Calculated properties

| Formula | Space group | System | Theory | Remark | e²qQ/h (⁹¹Zr) [MHz] |
|---|---|---|---|---|---|
| monoclinic ZrO2 | P2_1/c, no. 14 | (H_i–Al_Zr) defect complex, charge -1, spin 1/2, about C1 symmetry, nucleus: Zr with 7 O at 2.07 to 2.32 Å, 3.32 Å from the atom with the most spin | DD-PBE0 on HSE06 geometries | not checked against measurements; this charge is never the stable one | -24.5 |